Calculations on an N atom (in NH2; bonded to 2 H, and to O of the surface; accepting an H bond from O, donating an H bond to O) of reacted NH (turned into NH2 (with H from the slab, on O)) on (101) surface of α-cristobalite SiO2 with a single-silanol density of 4.9 nm⁻² (at a coverage of 0.61/nm²) with r²SCAN ΔSCF on r²SCAN+rVV10 geometries (remark: not checked against measurements; other products may be lower) yield an EB(N 1s) − EB(N 1s of N bonded to 3 H in gas-phase NH3) of 1.33 eV, an initial-state component of the N 1s binding energy shift with respect to N coordinated by 3 H atoms in gaseous NH3 of 3.03 eV and a final-state relaxation contribution to the N 1s chemical shift from nitrogen bonded to 3 hydrogen atoms in the free NH3 molecule of -1.70 eV.